Simulation summary

tetragonal Y2MnNi4P3 (P-4m2, No. 115), neutral N in an interstitial position, supercell of 40 atoms
functional: HSE03
total spin moment ms of the cell: 17.59 Bohr magnetons
largest local magnetic moment (spin contribution): 4.017 Bohr magnetons

orthorhombic HfNbTi2O8 (Cmmm, No. 65)
functional: GGA-PBEsol
formation energy per atom: -3.1 eV per atom

wolframite-type NiMoO4 (P2/c), Ga substituting for Ni, 1 in 4
functional: r2SCAN meta-GGA
remark: not the ground state
ΔE_sub: -1.2 eV

orthorhombic Ca2Ir4InGe3 (C222, No. 21), Cu substituting for Ge (5-fold site), 1 out of 9
functional: HSE06 hybrid DFT
remark: doubtful: the cells may differ in a second way, such as a distortion that only some of them made, so their differences needn't come from the stated change
electronic DOS in a window of about ±0.4 eV centered on the Fermi energy: 0.298 states/eV per atom

trigonal Ta3MoZn8 (P3m1, No. 156), neutral Zn vacancy (site 3 of 4), pure-element reservoirs, 36-atom supercell
functional: PET-MAD-S 1.6 (machine-learned potential)
ΔEf: 1.6 eV

orthorhombic In2Ga2P3As (Amm2, No. 38), neutral P vacancy (site 2 of 2), supercell of 32 atoms
functional: r2SCAN+D3(BJ)-ATM
remark: doubtful: the moment doesn't fit the electron count, so bands are partly filled on this k-mesh
total spin moment ms of the cell: 0.889 Bohr magnetons
largest local magnetic moment (spin contribution): 0.098 Bohr magnetons

tetragonal Ti5TaCo4 (P4/mmm, No. 123), (110) facet, film 8.3 angstroms in thickness
functional: r2SCAN+rVV10
remark: doubtful: it includes the strain energy of another functional's geometry
γ_surf: 2.5 J/m^2

cubic MgIrAgIn (F-43m, No. 216)
functional: PET-OMAD-S (machine-learned potential)
bulk modulus K: 124 GPa

trigonal Mg2Ga (P31c, No. 159), Si substituting for Ga (9-fold site), 1 out of 18
functional: r2SCAN meta-GGA
remark: doubtful: the cells may differ in a second way, such as a distortion that only some of them made, so their differences needn't come from the stated change
ΔE_sub: 0.3 eV

Ba2PtSi (Amm2)
functional: GGA-PBEsol
electronic DOS in a window of about ±0.2 eV centered on the Fermi energy: 0.557 states/eV per atom

Al3B5N5P3 (Cm), neutral Al vacancy (site 3 of 3), 32-atom cell
functional: DD-PBE0
remark: doubtful
total spin moment ms of the cell: 0.500 Bohr magnetons
largest local magnetic moment (spin contribution): 0.142 Bohr magnetons

hexagonal Gd2O3 (P-3m1, No. 164), (11-20) facet, film 3.7 angstroms in thickness
functional: HSE06 hybrid DFT
net magnetic moment μ: 2.8 μ_B/atom

tetragonal Co3Pt4Ni (I4/mmm, No. 139)
functional: MACE-MPA-0 (machine-learned potential)
remark: without LO-TO splitting
maximum zone-center phonon frequency (no LO-TO splitting): 223 cm⁻¹

HfZrGa2 (Cc), Pb substituting for Ga (next to 2 Ga, 3 Hf and 4 Zr), 1 in 16
functional: GGA-PBEsol
electronic DOS in a window of about ±0.4 eV centered on the Fermi energy: 0.561 states/eV per atom

tetragonal MnFe2Ni (I4/mmm, No. 139), (100) facet, film 5.2 angstroms in thickness
functional: GGA-PBEsol
remark: doubtful
γ_surf: 3.2 J/m^2

orthorhombic SrCaCo4B4 (F222, No. 22)
functional: AM05
calculated E_gap: 0.0 eV

hexagonal FrCsMn2Br6 (P-6m2, No. 187)
functional: LDA+U
remark: not the ground state
electron effective mass m*: 1.20 m_0

YB6 (Pm-3m)
functional: HISS
electronic DOS in a window of about ±0.2 eV centered on the Fermi energy: 0.103 states/eV per atom

trigonal PuRhGa (P31m, No. 157), neutral He in an interstitial position, supercell of 27 atoms
functional: GGA-PBEsol
remark: not the ground state
electronic DOS in a window of about ±0.4 eV centered on the Fermi energy: 2.037 states/eV per atom
degree of spin polarisation around EF: 70.66 %
total spin moment ms of the cell: 45.29 Bohr magnetons

CrB-type ScSi, Be substituting for Si, 1 out of 14
functional: HSE06 hybrid DFT
electronic DOS in a window of about ±0.4 eV centered on the Fermi energy: 0.409 states/eV per atom

trigonal TiSi2 (P3212, No. 153), Sn substituting for Si, 1 out of 18
functional: r2SCAN+SOC
electronic DOS in a window of about ±0.4 eV centered on the Fermi energy: 0.390 states/eV per atom

monoclinic Sc2Mn3Zn3Cd (Cm, No. 8)
functional: r2SCAN+rVV10
volume: 15 Å^3/atom

monoclinic CrWN2 (Cm, No. 8), Cu substituting for Cr, 1 out of 8
functional: MACE-MPA-0 (machine-learned potential)
ΔE_sub: 1.2 eV

RbCuO2 (Cmcm), (100) surface, 7.3 Å film
functional: HISS
electron affinity: 2.4 eV

monoclinic Li2Ga2SeTe3 (C2, No. 5)
functional: TASK
directionally averaged hole effective mass (harmonic mean): 0.451 m_0

monoclinic FePt (C2/m, No. 12)
functional: r2SCAN-L
net magnetic moment μ: 1.6 μ_B/atom
observed: FePt (L1_0, P4/mmm): saturation moment per atom = 1.7 μB (approximate value, magnetometry)

HfPd8Al2 (Immm), (001) surface, 12.2 Å film
functional: HSE06 hybrid DFT
remark: doubtful: it includes the strain energy of another functional's geometry
γ_surf: 1.5 J/m^2

tetragonal FeRhNi2 (I4/mmm, No. 139), (100) facet, film 8.9 angstroms in thickness
functional: DFT-LDA
WF: 5.1 eV

tetragonal AgCuZnSnTe4 (I-4, No. 82), Au substituting for Zn, 1 out of 5
functional: r2SCAN meta-GGA
a-axis lattice constant: 6.246 angstrom
unit-cell parameter c: 12.46 angstrom
average distance from the dopant site to its 4 nearest neighbors: 2.730 angstrom
relative variation of the volume per atom: -0.080 %

Ti4AuGaC2 (P-6m2)
functional: HISS
electronic DOS in a window of about ±0.4 eV centered on the Fermi energy: 0.391 states/eV per atom

monoclinic Ca2Pt2In (C2/c, No. 15), Ni substituting for Pt, 25% Ni doping
functional: r2SCAN meta-GGA
a-axis lattice constant: 9.986 angstrom
cell parameter along the b axis: 5.685 angstrom
unit-cell parameter c: 8.065 angstrom
average distance from the dopant site to its 10 nearest neighbors: 2.960 angstrom
relative variation of the volume per atom: -1.933 %

cubic Rb2AgNiF6 (Fm-3m, No. 225), (110) facet, film 11.9 angstroms in thickness
functional: SevenNet-l3i5 (machine-learned potential)
γ_surf: 0.5 J/m^2